Computed values

an antiparallel bilayer of Bi2Te3 in AbCaB BaCbA stacking, sites lettered from the bottom, anions in capitals | HSE06-D3(BJ) on r2SCAN+rVV10 geometries (remark: not checked against measurements; sensitive to the layer spacing, which this method didn't relax) | energy relative to AbCaB CbAcB stacking 238.86 meV per unit cell